Simulation summary

r2SCAN on HSE06 geometries gives the Mg(Hf)–Ti(Hf) pair in ferroelectric orthorhombic HfO₂ (charge -1, spin 1/2, about C1 symmetry, nucleus: Ti with 7 O at 1.78 to 2.52 Å, part of the defect, 3.53 Å from the atom with the most spin) (remark: this charge is never the stable one; the electron may be partly the host's own) a spin density integrated over the atom's Voronoi cell of -0.001 electrons. r2SCAN on HSE06 geometries predicts that Mg on Si's site next to vanadium (V, which isn't a vacancy) on Si's site in 4H-SiC (P63mc) (4H polytype, charge 0, spin 1/2, on the hexagonal site of Si and the quasi-cubic site of Si, about C1 symmetry, nucleus: C with 3 Si at 1.82 to 1.83 Å and 1 Mg at 2.08 Å, 3.43 Å from the atom with the most spin) has a spin density integrated over the atom's Voronoi cell of 0.159 electrons.